Calculated properties

A neutral Nb vacancy in Hf3Zr3Nb2N8 (space group C2/m) (48-atom cell, from the pure elements) was studied in r²SCAN+SOC (remark: doubtful: it includes the strain energy of another functional's geometry), where its formation energy equals 0.5 eV. Within HSE06 hybrid DFT, HfZrIr4 (space group F-43m) is found to have a calculated band gap of 0.0 eV. Within r²SCAN+D3(BJ), a nanosheet of FeOCl-type zirconium nitride chloride (layer count 1) is found to have a mean distance to the nearest neighbour of 2.298 Å, a height between the outermost atoms of 5.655 Å, a lattice constant a of 3.533 Å and a lattice constant b of 4.115 Å. Within r2SCAN meta-GGA, the (0 0 1) In2Sn surface (space group C2/m) (slab thickness = 13.0 Å) is found to have a work function of 4.1 eV. Mg substituting for Ba in cubic BaZrO3 (space group Pm-3m) (1 in 8) was studied in MACE-MPA-0+D3(BJ) (machine-learned potential), where its substitution energy equals 2.6 eV. Li2LaYTe4 (space group P2/m) was studied in r2SCAN meta-GGA, where its calculated widest gap near the Fermi level equals 1.409 eV and its calculated gap between filled and empty levels equals 1.409 eV. Within r²SCAN+rVV10, the point defect Co_Zr (q = 0) in ZrCo3Si2 (space group P6/mmm) (relative to the pure elements, supercell of 36 atoms) is found to have a formation energy of 3.7 eV. Within DFT (PBEsol), the point defect Y_Co (q = 0) in YCo4Ni8 (space group C2/m) (cell size N_atoms = 26) is found to have a density of states within about 0.4 eV of the Fermi level of 1.290 states/eV per atom, a spin polarisation near the Fermi level of -52.12 %, a net spin moment of the cell of 15.56 μB and a largest spin moment on one atom of 1.565 μB. Rh2In3 (space group P-3m1) was studied in r²SCAN+SOC, where its calculated band gap equals 0.0 eV. Within r²SCAN+SOC, the (1 0 0) BaRh2GaAs surface (space group I4mm) (slab thickness = 8.4 Å) (remark: doubtful: it includes the strain energy of another functional's geometry) is found to have a surface energy of 1.1 J/m². O substituting for F (3-fold site) in NiF4 (space group P-1) (1 in 28) was studied in N12, where its net spin moment of the cell equals 13 μB and its largest spin moment on one atom equals 1.622 μB. Within MACE-MPA-0 (machine-learned potential), CGe3 (space group Pmmn) (remark: doubtful: it relaxed to a cell whose proportions differ from the given one's by over 8%) is found to have a volume of 17 Å³ per atom. Within OFR2, the point defect O_i (q = 0) in VIr7 (space group Fm-3m) (Ir-rich environment, 32 atoms per supercell) (remark: doubtful: it includes the strain energy of another functional's geometry) is found to have a formation energy of 0.6 eV. Within r2SCAN meta-GGA, a sheet of SiBiTe3 is found to have a lattice constant a of 7.333 Å and a height between the outermost atoms of 3.974 Å. Within MACE-MPA-0 (machine-learned potential), ThTlTe2Br (space group P21/m) is found to have a volume of 42 Å³ per atom. A nanosheet of titanium diselenide (space group R-3m) (layer count 1) was studied in HISS+SOC (remark: doubtful), where its electron affinity equals 5.2 eV. Within DFT-LDA, a nanosheet of Ag2RhCl6 (space group R-3) (layer count 1) (remark: doubtful: it includes the strain energy of another functional's geometry) is found to have a formation energy of -0.6 eV per atom. MoPt6Ni5 (space group Cmmm) was studied in GAM, where its density of states within about 0.4 eV of the Fermi level equals 1.202 states/eV per atom, its spin polarisation near the Fermi level equals -43.51 % and its largest spin moment on one atom equals 0.743 μB. The point defect V_In (q = 0) in Nb4InSiC2 (space group P-6m2) (relative to the pure elements, supercell of 32 atoms) was studied in HSE06 hybrid DFT (remark: doubtful: it includes the strain energy of another functional's geometry), where its formation energy equals 2.5 eV. The (10-10) surface of YPt2Sn (space group P63/mmc) (3.9 Å film) was studied in DFT (PBEsol), where its density of states within about 0.2 eV of the Fermi level equals 0.732 states/eV per atom. The point defect O_N (site 3 of 3) in Ga4N3P (space group Pm) (1/12 substitution) was studied in DFT (PBEsol), where its calculated gap between filled and empty levels equals 0.000 eV. Within DFT (PBEsol), the (10-10) Li3SmBi2 surface (space group P-3m1) (slab thickness = 4.1 Å) is found to have a mean distance to the nearest neighbour of 2.866 Å, a distance between the film's outermost nuclei of 3.294 Å and a shortest distance between two atoms of 2.746 Å. BeHg3Te3S (space group Pm) was studied in r2SCAN meta-GGA, where its density equals 7.173 g/cm³, its mean distance to the nearest neighbour equals 2.527 Å, its lattice constant a equals 7.450 Å, its lattice constant b equals 4.416 Å, its lattice constant c equals 7.620 Å and its β of the conventional cell equals 108.7 °. The point defect V_Sb (q = 0) in antimony phosphide (space group R3m) (Sb-rich environment, 32 atoms per supercell) was studied in MS0 (remark: doubtful: it includes the strain energy of another functional's geometry), where its formation energy equals 1.5 eV.